Simulation summary

Compound, Case, Method, Effective coordination number around Zn, Mean bond length of zinc atoms [Å], Effective coordination number around Hf, Mean bond length of hafnium atoms [Å], Effective coordination number around Zr, Mean bond length of zirconium atoms [Å]
monoclinic P21/c Hf0.5Zr0.5O2 with 9.38% cation-site Zn doping and 4.69% of O sites vacant for charge compensation, "fully relaxed Zr15Hf14Zn3O61 supercell, one special quasi-random structure", r²SCAN+rVV10, 4.7, 2.061, 6.5, 2.110, 6.5, 2.134